With DFT (LDA), we obtain for the HfTi2SiO8(010) surface (Cmm2, #35) (9.7 Å thin film) an electron affinity of 6.1 eV. Calculations on an ultrathin sheet of SnZnS2 (Cm, #8) (3-layer) with rev-vdW-DF2 (remark: doubtful) yield an electron affinity of 4.4 eV. With GAM, we obtain for the Hg3Zn2Se2Te3(010) surface (Cm, #8) (8.7 Å thin film) an electron affinity of 4.1 eV. Calculations on the LaOH(11-20) surface (R-3m, #166) (6.0 Å thin film) with r²SCAN+D4+SOC yield an electron affinity of 1.0 eV. With DFT-r2SCAN, we obtain for the (11-20) surface of Mg2Cd2S3Te (P3m1) (10.5 Å film) an electron affinity of 3.6 eV. With HSE06+D3(BJ), we obtain for an ultrathin sheet of ZrSeTe (P6_3mc, #186) (3-layer) an electron affinity of 4.9 eV. With HSE12, we obtain for the (11-20) surface of Al2AsSb (P3m1) (8.3 Å film) an electron affinity of 3.6 eV. With DFT-HSE06, we obtain for the (010) surface of Si2GeSn (Fmm2) (19.4 Å film, hydrogen-capped) an electron affinity of 3.7 eV. With DFT-r2SCAN, we obtain for the GaAl2N3(010) surface (Cc, #9) (14.1 Å thin film) an electron affinity of 3.0 eV. Calculations on the CaCuSb(11-20) surface (P6_3/mmc, #194) (8.8 Å thin film) with HSE03+SOC yield an electron affinity of 2.9 eV. With DFT-PBEsol, we obtain for the Ga4AlN2P3(11-20) surface (R3m, #160) (5.4 Å thin film) an electron affinity of 4.6 eV. Calculations on the (010) surface of GeSiO4 (Cmmm) (15.3 Å film) with DFT (LDA) yield an electron affinity of 5.5 eV. Calculations on an ultrathin sheet of Hf2PtSe3Te3 (Cm, #8) (2-layer) with DFT (LDA) (remark: doubtful: the cells may differ in a second way, such as a distortion that only some of them made, so their differences needn't come from the stated change) yield an electron affinity of 4.7 eV. With DFT (LDA), we obtain for a (0001) slab of Cr3C2 (chrome carbide) (R-3c, #167) (6.8 Å thin film) an electron affinity of 6.0 eV. With DFT-r2SCAN, we obtain for an ultrathin sheet of ScGeBiTe4 (remark: doubtful) an electron affinity of 5.0 eV. With DFT-r2SCAN, we obtain for substitutional germanium on the phosphorus site in a sheet of CaPS3 (1 of 6 replaced) (remark: doubtful: the cell's symmetry or starting geometry may have kept it from a lower structure) an electron affinity of 6.4 eV. With HISS, we obtain for the CdHg4S2Se3(100) surface (Imm2, #44) (4.3 Å thin film) an electron affinity of 4.0 eV. Calculations on the CsHg2GaTe4(001) surface (I222, #23) (14.1 Å thin film) with DFT-HSE06 yield an electron affinity of 3.5 eV. With DFT-HSE06, we obtain for the Pb3Sn2Se5(010) surface (Immm, #71) (9.1 Å thin film) an electron affinity of 3.5 eV. Calculations on the (100) surface of SrSeO3 (P21/m) (4.2 Å film) with DFT (LDA) yield an electron affinity of 1.9 eV. With DFT-HSE06, we obtain for the CsRbHCl(11-20) surface (R3m, #160) (4.5 Å thin film) an electron affinity of 0.7 eV. With rVV10, we obtain for the Pb4Cd2Se5Te(10-10) surface (P-3m1, #164) (11.0 Å thin film) an electron affinity of 4.5 eV. Calculations on the Cs2SnCl2I2(100) surface (I4/mmm, #139) (13.8 Å thin film) with HSE12s yield an electron affinity of 2.7 eV. With HISS, we obtain for an ultrathin sheet of PbGe2Br6 (C2/m, #12) (3-layer) an electron affinity of 4.0 eV.